With LDA, we obtain for AsPNb<sub>2</sub>O<sub>8</sub> (space group Pc) (remark: doubtful: it includes the strain energy of another functional's geometry) an energy of mixing from AsNbO4 and PNbO4 in the Pna21 structure of -4.340 meV/atom.